We ran r²SCAN+rVV10 on a rutile TiO2/GeO2 (110) superlattice (2 and 1 cation planes in turn, stress-free, space group Cmmm) (remark: not checked against measurements) and found that its mean distance between titanium and its coordinating neighbours is 1.942 Å, its shortest Ti bond length is 1.924 Å, its effective coordination number of Ti is 6, its greatest distance of any Ti atom from its ideal site is 0.03 Å, its mean distance between germanium and its coordinating neighbours is 1.914 Å and its shortest Ge bond length is 1.893 Å. When a rutile TiO2/SnO2 (100) superlattice (alternating 1 and 3 cation planes, zero stress, space group P2) is calculated with r²SCAN+rVV10 (remark: not checked against measurements), the mean distance between titanium and its coordinating neighbours is 1.948 Å, the shortest Ti bond length is 1.870 Å, the effective coordination number of Ti is 5.3, the greatest distance of any Ti atom from its ideal site is 0.18 Å, the mean distance between tin and its coordinating neighbours is 2.055 Å and the shortest Sn bond length is 2.048 Å. We ran r²SCAN+rVV10 on α-PbO2-structured TiO2 with 1 Be replacing Ti and 1 vacant O site for every 8 formula units (lowest-energy config. found, stress σ = 0, s.g. P1) (remark: not checked against measurements; the α-PbO2-type cell is partly reconstructed; the α-PbO2-type cell's phonons weren't tested) and found that its mean distance between titanium and its coordinating neighbours is 1.914 Å, its effective coordination number of Ti is 5.1, its mean distance between beryllium and its coordinating neighbours is 1.648 Å and its effective coordination number of Be is 3.9. We ran r²SCAN+rVV10 on TiO2:Y,F (α-PbO2 structure, 2 Y_Ti and 2 F_O per cell of 8 f.u.) (lowest arrangement found, stress-free, space group Cc) (remark: not checked against measurements; the α-PbO2-type cell is partly reconstructed; the α-PbO2-type cell's phonons weren't tested) and found that its mean distance between titanium and its coordinating neighbours is 1.935 Å, its effective coordination number of Ti is 5.5, its mean distance between yttrium and its coordinating neighbours is 2.321 Å and its effective coordination number of Y is 7.6. When a perovskite SrTiO3 supercell of 4 formula units with 1 Ti replaced by Al and another 1 by Nb (energetically most favorable arrangement found, stress-free cell (P4/m)) is calculated with r²SCAN+rVV10 (remark: not checked against measurements), the mean distance between titanium and its coordinating neighbours is 1.957 Å, the shortest Ti bond length is 1.934 Å, the effective coordination number of Ti is 6, the greatest distance of any Ti atom from its ideal site is 0.00 Å and the greatest distance of any O atom from its ideal site is 0.35 Å. When anatase-phase TiO2 (-3% biaxially strained (100) film, Imma structure) is calculated with r²SCAN+rVV10 (remark: not checked against measurements; its symmetry isn't settled), the mean distance between titanium and its coordinating neighbours is 1.923 Å, the shortest Ti bond length is 1.875 Å, the effective coordination number of Ti is 5.9, the greatest distance of any Ti atom from its ideal site is 0.05 Å and the greatest distance of any O atom from its ideal site is 0.04 Å. When anatase-type TiO2 with Ge occupying 5 of the Ti sites in 8 formula units (single SQS, zero stress, space group P2) is calculated with r²SCAN+rVV10 (remark: not checked against measurements), the mean distance between titanium and its coordinating neighbours is 1.938 Å, the effective coordination number of Ti is 6, the mean distance between germanium and its coordinating neighbours is 1.892 Å and the effective coordination number of Ge is 6. We ran r²SCAN+rVV10 on rutile-phase TiO2 ((001) epilayer at 50% of the pseudomorphic strain on RuO2, SG P42/mnm) (remark: not checked against measurements) and found that its mean distance between titanium and its coordinating neighbours is 1.946 Å, its shortest Ti bond length is 1.945 Å, its effective coordination number of Ti is 6, its greatest distance of any Ti atom from its ideal site is 0.00 Å and its greatest distance of any O atom from its ideal site is 0.01 Å. When rutile-type TiO2 with 1 substitutional Ba on the Ti sublattice and 1 vacancy on the O sublattice per 16-formula-unit cell (lowest-energy config. found, stress σ = 0, s.g. P1) is calculated with r²SCAN+rVV10 (remark: not checked against measurements; the rutile cell is partly reconstructed; the rutile cell can't hold a distortion that may lower it), the mean distance between titanium and its coordinating neighbours is 1.927 Å, the shortest Ti bond length is 1.735 Å, the effective coordination number of Ti is 5.2, the greatest distance of any Ti atom from its ideal site is 1.93 Å, the mean distance between barium and its coordinating neighbours is 2.776 Å and the shortest Ba bond length is 2.505 Å. When rutile-phase TiO2 (epitaxial (001) film fully strained on IrO2, P42/mnm phase) is calculated with r²SCAN+rVV10 (remark: not checked against measurements), the mean distance between titanium and its coordinating neighbours is 1.939 Å, the shortest Ti bond length is 1.923 Å, the effective coordination number of Ti is 6, the greatest distance of any Ti atom from its ideal site is 0.00 Å and the greatest distance of any O atom from its ideal site is 0.01 Å. When anatase TiO2:Al (2 Al replacing Ti, 1 O vacancy, 8-formula-unit cell) (single SQS, zero stress, space group P-1) is calculated with r²SCAN+rVV10 (remark: not checked against measurements; the anatase cell is partly reconstructed), the mean distance between titanium and its coordinating neighbours is 1.931 Å, the effective coordination number of Ti is 5.4, the mean distance between aluminum and its coordinating neighbours is 1.819 Å and the effective coordination number of Al is 4.8. When Ca-doped anatase TiO2 with 1 Ca on the Ti sublattice and 2 H at interstitial sites per 8 f.u. (lowest-energy config. found, stress σ = 0, s.g. P1) is calculated with r²SCAN+rVV10 (remark: not checked against measurements), the mean distance between titanium and its coordinating neighbours is 1.931 Å, the effective coordination number of Ti is 5.5, the mean distance between calcium and its coordinating neighbours is 2.307 Å, the effective coordination number of Ca is 5.8, the mean distance between hydrogen and its coordinating neighbours is 0.976 Å and the effective coordination number of H is 1.